- thermal ALD of Mo3Si on Si-terminated Mo3Si(110) from Mo((CH3)3CN)2(N(CH3)2)2, then SiHCl3, then H2, doses: 10 Pa for 2 s then 100 Pa for 10 s then 100 Pa for 10 s, with 5 s purges: a mean-field microkinetic model on optB88-vdW//rev-vdW-DF2 (worse than guessing on published processes) (remark: this model missed its lab check; growth from the precursor alone may be false; the model has no sink for the precursor's carbon, so any that stays limits growth; some by-products' volatility is assumed; saturation is unsure, as dense layers rebuild the surface; no growth of Mo3Si, with solid Si3N4 favoured; that may be false, as this functional puts deposition too far uphill) net Mo deposition per ALD cycle at 200 °C 0.00 atoms/nm², net Si deposition per ALD cycle at 200 °C 0.00 atoms/nm²
- amorphous GaZnO_x (Ga/Zn = 5/1), O atom (bonded to 2 Ga and 1 Zn; 3.11 Å from the defect) at an O vacancy (charge +2; the missing O was bonded to 3 Ga and 1 Zn; nearest metals Ga at 2.1 Å, Ga at 2.3 Å, Ga at 2.8 Å, Zn at 2.9 Å and Ga at 3.1 Å): DFT-r2SCAN (remark: such values missed their lab check; a learned potential made the glass; includes a lasting rearrangement of the glass; the sign means little, as η is near 1) ¹⁷O C_Q -6.13 MHz, electric field gradient asymmetry parameter 0.97
- Cl on Te's site in free-standing monolayer 2H-WTe2: DFT-HSE06 (remark: depends on the cell's size; not checked against measurements) formation energy for charge state q = 0, with μ_Te from solid Te and the other species referenced to Cl2 gas 0.70 eV
- pristine TiN(100), reaction [C2H5O]* + Ru(PhEt)(Et-chd) → [C2H5O]Ru(PhEt)* + Et-chd (Ru(PhEt)(Et-chd) = (1-ethyl-1,4-cyclohexadiene)(ethylbenzene)ruthenium) at a full inhibitor layer of ethanol (bound by EtOH → C2H5O* + ½ H2; 6.7 per nm²), less one molecule per cell,, in-plane cell area 1.78 nm²: rev-vdW-DF2//r²SCAN+rVV10 (remark: not checked against measurements; from a constrained structure, not a true saddle; its electronic state is in doubt) reaction barrier from the adsorbed state 4.29 eV
- an isolated pair of neutral Cu and Bi atoms, lowest electronic state found, relative to the separate atoms: scalar-relativistic Hartree-Fock (remark: not checked against measurements; lacks spin-orbit coupling, which matters here) interaction energy ΔE_int at 1.1 Å 129.5 eV, interaction energy ΔE_int at 1.2 Å 82.07 eV, interaction energy ΔE_int at 1.3 Å 52.77 eV, interaction energy ΔE_int at 1.4 Å 34.40 eV, interaction energy ΔE_int at 1.5 Å 22.46 eV, interaction energy ΔE_int at 1.6 Å 14.64 eV
- free pair of neutral calcium and iridium atoms, lowest potential curve found, separated-atom asymptote set to zero: scalar-relativistic MP2 (remark: not checked against measurements) interaction energy ΔE_int at 0.8 Å 384.8 eV, interaction energy ΔE_int at 0.9 Å 228.5 eV
- adsorbed layer of OH on Si-terminated Mo5Si3(110), slab cell with a surface area of 1.01 nm²: RPBE//rev-vdW-DF2 (remark: not checked against measurements) adsorbate formation energy averaged over the layer, 1.0 nm⁻², with chemical potentials set by H2O(g) and H2(g) -0.59 eV, adsorbate formation energy averaged over the layer, 4.0 nm⁻², with chemical potentials set by H2O(g) and H2(g) -0.57 eV, adsorbate formation energy averaged over the layer, 6.0 nm⁻², with chemical potentials set by H2O(g) and H2(g) -0.55 eV, adsorbate formation energy averaged over the layer, 8.0 nm⁻², with chemical potentials set by H2O(g) and H2(g) -0.53 eV, adsorbate formation energy averaged over the layer, 9.9 nm⁻², with chemical potentials set by H2O(g) and H2(g) -0.51 eV, adsorbate formation energy averaged over the layer, 11.9 nm⁻², with chemical potentials set by H2O(g) and H2(g) -0.44 eV
- amorphous 3:1:1 indium-gallium-zinc oxide, O atom (of a hydroxyl; neighbours Ga at 1.85 Å (which has 4 O), In at 2.10 Å (5 O); H at 0.997 Å; 1.0 Å from the defect) at interstitial H (charge -1; as a hydroxyl; nearest metals Ga at 2.5 Å, In at 2.7 Å, In at 3.0 Å, In at 3.0 Å and In at 3.3 Å): LAK on r²SCAN geometries (remark: such values missed their lab check; a learned potential made the glass; it may ionize in a larger cell; metals trap two of the electrons, and in HSE06 such forms are almost never as stable as charge +1; includes a lasting rearrangement of the glass) ¹⁷O C_Q 7.13 MHz, electric field gradient asymmetry parameter 0.59
- Si(100)-(2×1):Cl with Cl–Si–Si–Cl dimers, surface Si atom (bonded to 3 Si, and to I of the adsorbate; 1.9 Å below the adsorbate-free surface's top heavy atom) beside reacted HfI4 (split into ClHfI3 (with Cl from the slab, with no bond to the surface) and I (on Si)), at a coverage of 0.85/nm²: r²SCAN on r²SCAN+rVV10 geometries (remark: other products may be lower) initial-state Bader charge of Si (no core hole) 0.46 e, net Bader charge of the core-ionized silicon atom, core-hole charge included -0.94 e
- fluorinated monoclinic HfO2(-111), with 18.3 F per nm², ligand transfer F* + Hhfac → hfac* + HF, which hands hfac to a top Hf atom (originally bonded to 5 F and 3 O), 1.31 nm² cell: RPBE//r²SCAN+rVV10 (remark: r2SCAN+rVV10 missed its lab check on barriers; includes a rearrangement after desorption; the barrier may be largely the molecule's release from another site; the starting site has a lower form; the surface is metastable, as it has a lower form) highest overall barrier between any state and a later state, with the desorption step counted 2.02 eV
- polar o-HfO2 with 3.12% of the cations replaced by Sr and 1.56% of the O sites left vacant as compensation, Hf31SrO63 SQS (one configuration), (001) film strained biaxially by -3%, collective polarization reversal with role reversal of polar and spacer layers: DFT (LDA) (remark: not checked against measurements) polarization switching barrier 80.9 meV per formula unit, ΔE(reversed − initial), same dopant site occupancy 32.0 meV per formula unit, ferroelectric polarization Ps along c, half of the total reversal 2P_s 60.1 μC/cm²
- H interstitial in 1:3:6 (In:Ga:Zn) amorphous In-Ga-Zn oxide, sample average: r²SCAN + transition-state theory (remark: a learned potential made the glass; the activation energy is too high, to judge by measurements) log₁₀(D / cm² s⁻¹) at 100 °C for EF = E_CBM, including trapping at q = -1 -16.1, log₁₀(D / cm² s⁻¹) at 200 °C for EF = E_CBM, including trapping at q = -1 -13.0, log₁₀(D / cm² s⁻¹) at 300 °C for EF = E_CBM, including trapping at q = -1 -11.0, log₁₀(D / cm² s⁻¹) at 400 °C for EF = E_CBM, including trapping at q = -1 -9.6